amorphous multicomponent oxide with In, Ga and Zn cations in a mole ratio of 1:2:1, O atom (neighbours Ga at 1.82 Å (which has 3 O), Zn at 1.93 Å (4 O), In at 2.08 Å (5 O); 2.62 Å from the defect) at an O vacancy holding one H (charge +1; as H on metal; the missing O was bonded to 1 In and 2 Ga; nearest metals Ga at 1.8 Å, In at 1.9 Å, Ga at 2.2 Å, Ga at 3.6 Å and Ga at 3.7 Å)
functional: HSE06 on r2SCAN geometries
remark: such values missed their lab check; a learned potential made the glass; includes a lasting rearrangement of the glass
¹⁷O quadrupolar coupling constant C_Q: 6.21 MHz
asymmetry parameter η of the electric field gradient tensor: 0.78

oxygen vacancy in 1:3:2 amorphous In-Ga-Zn oxide (In:Ga:Zn cation ratio)
functional: HSE06 (relaxed in HSE06)
remark: a learned potential made the glass; not checked against measurements; the RPA puts such levels lower in energy
sample-to-sample standard deviation of the ε(+2/0) charge transition level, each charge state at its most stable site: 0.21 eV

Pca2₁ ZrO2 with 6.25% Sc on cation sites and 3.12% F on anion sites, zero stress, single Zr30Sc2O62F2 SQS, lowest-energy unconstrained switching path found, 32 f.u. reversed
functional: r2SCAN+rVV10
transition-state cell volume normalized per cation site: 33.53 Å3
calculated energy gap (at the transition state): 4.3 eV

polar Pca2₁ Hf0.5Zr0.5O2 containing Al on 6.25% of cation sites together with compensating O-site vacancies on 1.56% of O sites, film constrained in plane to the (111) net of the polar phase, biaxially strained by +1%, own lowest-energy orientation, alloy modeled by one Hf15Zr15Al2O63 SQS
functional: PBEsol
remark: not checked against measurements
relative energy with respect to the ferroelectric Pca2_1 film: 0.0 meV per formula unit

wurtzite aluminium nitride, C on the Al site (C(Al)), charge -2, spin 1/2, about Cs symmetry, nucleus: Al with 4 N at 1.89 to 1.98 Å and 1 C at 2.13 Å, 2.13 Å from the atom with the most spin, mean of 2 alike
functional: r2SCAN on HSE06 geometries
remark: this charge is never the stable one
e²qQ/h of ²⁷Al: -2.54 MHz
net spin within the atom's Voronoi cell: 0.011 electrons

gaseous CoCl3⁺, quartet, rearranged, cation of: cobalt trichloride
functional: ωB97X-D3(BJ)
minimum internuclear distance r_min(Co–Cl): 2.055 Å

clean Mo(110) vs. amorphous SiO2 with 4.1 OH/nm², initial uptake of Mo(CO)6 after the inhibitor 1,3-dimethylimidazol-2-ylidene (100 Pa; a full layer wherever it stays), at 10 Pa precursor
functional: transition-state theory on optB88-vdW//r2SCAN+rVV10 (no better than guessing on published processes)
remark: r2SCAN+rVV10 missed its lab check on sticking probabilities; first steps on ideal surfaces, not a film's selectivity; one patch of a glass that a learned potential made; the slab has a lower form; this approach missed its lab check on selectivity; uptake on Mo(110) may be too high; uptake on SiO2 may be too high
log10 of the ratio of the uptake rate on Mo(110) to that on SiO2 at 150 °C: -8.9
log10 of the ratio of the uptake rate on Mo(110) to that on SiO2 at 250 °C: -7.8
log10 of the ratio of the uptake rate on Mo(110) to that on SiO2 at 350 °C: -7.1

bare W(110), reaction HBpin → C6H12BO2* + H* (by C-H scission; HBpin = pinacolborane), 1.13 nm² cell
functional: r2SCAN+rVV10
remark: not checked against measurements
energy change of reaction from isolated reactants to adsorbed products: -2.73 eV